Simulation summary

Ca and Hf co-doped wurtzite AlN (8.33% and 8.33% of cation sites, respectively), (0001) film, in-plane biaxial strain +1%, a single quasi-random Al₄₀Ca₄Hf₄N₄₈ configuration / r2SCAN (remark: the same calculation in r2SCAN+rVV10 missed its lab check) / electromechanical coupling kt² 12.1 %
wurtzite AlN alloyed with Sc at 8.33% of the cation sites, (0001) film, in-plane biaxial strain +3%, a single quasi-random Al₄₄Sc₄N₄₈ configuration / r2SCAN (remark: the same calculation in r2SCAN+rVV10 missed its lab check) / electromechanical coupling kt² 19.6 %
wurtzite AlN with La on 4.17% of the cation sites, stress-free, one quasi-random Al46La2N48 cell / PBEsol (remark: the same calculation in r2SCAN+rVV10 missed its lab check) / electromechanical coupling kt² 7.7 %
Ca and Zr co-doped wurtzite GaN (12.5% and 12.5% of cation sites, respectively), 0 GPa, Ga₃₆Ca₆Zr₆N₄₈ quasirandom supercell, single configuration / LDA (remark: not checked against measurements) / electromechanical coupling kt² 7.5 %